Simulation summary

Calculations on Ac2Mn2O7 (Cmcm, No. 63) with r2SCAN (remark: the magnetic order is undecided) yield a net magnetic moment μ of 0.00 μ_B/atom.